Computed values

Within LDA, Y2CrN (C2/m) is found to have a magnetic moment of 0.85 μB/atom.

Within GGA-PBEsol, orthorhombic Ni<sub>4</sub>PtMn<sub>3</sub>Fe (Imm2) (remark: not the ground state) is found to have a magnetic moment of 1.48 μB/atom.

trigonal FeNaO<sub>6</sub>I (P312) was studied in LDA+U, where its magnetic moment equals 0.22 μB/atom.

Within MS0, rhombohedral NiO (R-3m) (-2.25% uniaxial deformation along [11-20]) is found to have a magnetic moment of 0.00 μB/atom.

hexagonal Ni<sub>2</sub>Sc<sub>2</sub>Te (P-6m2) (with the lattice vectors of Y<sub>2</sub>Ni<sub>2</sub>Te) was studied in HSE12s, where its magnetic moment equals 0.28 μB/atom.

rhombohedral PtMnO<sub>3</sub> (R-3) was studied in TASK, where its magnetic moment equals 0.00 μB/atom.

Within MGGAC, hcp Ni (P63/mmc) (+4.5% shear strain between [1-100] and [11-20]) is found to have a magnetic moment of 0.70 μB/atom. When unstrained Ni (Fm-3m) is measured, the saturation moment per atom is 0.6 μB (bulk value).

Within optB86b-vdW, TiCo2Al2 (I4/mmm) (at 6 GPa) is found to have a magnetic moment of 0.49 μB/atom.